DFT results

formula & symmetry & system & functional & calculated band gap [eV] \\
\hline
Ba$_2$IrO$_3$ & Immm & (010) facet, 6.0 Å thick layer & HSE06 hybrid DFT & 0.00 \\
HgZnS$_2$ & I$\bar{4}$2d & - & DD-RSH-CAM & 1.90 \\
Mg$_3$Y$_4$Bi & R$\bar{3}$m & (11$\bar{2}$0) facet, 13.3 Å thick layer & r2SCAN+SOC & 0.00 \\
eta-Ti$_3$N$_2$ & - & (11$\bar{2}$0) facet, 7.5 Å thick layer & HSE06 hybrid DFT & 0.00 \\